Calculated properties

We ran derived from r2SCAN, and from the RPA on the lowest face (on RPBE's orbitals, with r2SCAN's relaxation) on ZnMg₂O₃ (No. 164) and found that its KIc (Griffith, RPA) is 0.71 MPa √m.
When LuRbSe₂ (No. 166) is calculated with derived from r2SCAN, and from the RPA on the lowest face (on RPBE's orbitals, with r2SCAN's relaxation), the KIc (Griffith, RPA) is 0.234 MPa √m.
When α-MgLiP is calculated with derived from r2SCAN+rVV10, and from the RPA on the lowest face (on RPBE's orbitals, with r2SCAN+rVV10's relaxation), the KIc (Griffith, RPA) is 0.449 MPa √m.
When zinc-blende GaAs (F-43m) is calculated with derived from r2SCAN, and from the RPA on the lowest face (on RPBE's orbitals, with r2SCAN's relaxation), the KIc (Griffith, RPA) is 0.45 MPa √m.
When galena (PbS) (No. 225) is calculated with derived from r2SCAN, and from the RPA on the lowest face (on RPBE's orbitals, with r2SCAN's relaxation), the KIc (Griffith, RPA) is 0.258 MPa √m.
We ran derived from r2SCAN, and from the RPA on the lowest face (on RPBE's orbitals, with r2SCAN's relaxation) on KCl and found that its KIc (Griffith, RPA) is 0.0975 MPa √m.
We ran derived from r2SCAN, and from the RPA on the lowest face (on RPBE's orbitals, with r2SCAN's relaxation) on YAuO2 (R-3m) and found that its KIc (Griffith, RPA) is 0.369 MPa √m.